Simulation summary

compound; symmetry; system; functional; remark; result
Ba2Bi; I4/mmm; (100) surface, 7.8 Å film; WC; -; work function Φ 1.4 eV
delafossite InAgO2; -; Mn_In, 1 in 7; r2SCAN meta-GGA; -; "unit cell dimension a 3.263 Å; length of lattice vector c 18.90 Å; mean distance between the dopant and its 6 nearest neighbours 2.052 Å; atomic volume change ΔΩ/Ω0 -2.308 %"
Pt9Mn2Hf; P4/mmm; -; PBEsol+DMFT; -; "maximum long-time d-shell magnetic moment in the paramagnetic phase 3.999 Bohr magnetons; largest instantaneous d-electron local moment 4.095 Bohr magnetons"
Ag2TeI4(100); I4/m; 4.0 Å film; r2SCAN meta-GGA; -; work function Φ 5.8 eV
WV6Si; Pm-3; neutral v_V, 32-atom cell; r2SCAN+SOC; -; average DOS within approximately ±0.4 eV of the Fermi level 0.955 states/eV per atom
AuAgIn4; P4/mmm; neutral Au vacancy, 24-atom cell, from the pure elements; r2SCAN meta-GGA; -; formation enthalpy 1.3 eV
ZnSrOTe(11-20); P6_3mc; 6.2 Å film; r2SCAN+D4; -; theoretical minimum direct band gap 2.909 eV
NiCoCuO4; Imma; neutral V_Cu, 28-atom cell, from the pure elements; r2SCAN+rVV10; doubtful: it includes the strain energy of another functional's geometry; formation enthalpy 2.0 eV
NiAs-type CoSb; -; -; TM; -; average DOS within approximately ±0.4 eV of the Fermi level 0.707 states/eV per atom
V3SrO7; Pmmn; Fe_V (10-fold site), 8.33% Fe; HSE06 hybrid DFT; -; "theoretical max. energy gap near EF 2.041 eV; theoretical occupied-unoccupied gap 2.041 eV; net μ_spin per cell 15 Bohr magnetons; highest spin magnetic moment among all atomic sites 3.721 Bohr magnetons"
Sn3TiS7Se; R3m; neutral V_S (site 3 of 3), 24-atom cell, from the pure elements; GGA-PBEsol; -; formation enthalpy 1.1 eV
V7Ge; I4/mmm; (100) surface, 6.3 Å film; vdW-DF2; doubtful: it includes the strain energy of another functional's geometry; specific surface energy 1.9 J m⁻²
TaWS3Se; -; neutral S vacancy (site 2 of 3) in a sheet, 36-atom cell; GGA-PBEsol; -; average DOS within approximately ±0.4 eV of the Fermi level 0.415 states/eV per atom
AgCa5; C2/m; neutral V_Ag, 36-atom cell; GGA-PBEsol; -; average DOS within approximately ±0.4 eV of the Fermi level 1.126 states/eV per atom
MgB4; Pnma; N_B (4-fold site), 1 in 32; GGA-PBEsol; -; substitution energy E_sub 0.9 eV
ZnAgGd2(110); P4/mmm; 7.6 Å film; r2SCAN meta-GGA; doubtful: it includes the strain energy of another functional's geometry; specific surface energy 1.1 J m⁻²